Simulation summary

* orthorhombic LaAu3Al3 intermetallic [Pmmn]: r2SCAN mean Bader charge (La) 1.60 e, mean Bader charge (Au) -2.19 e, mean Bader charge (Al) 1.66 e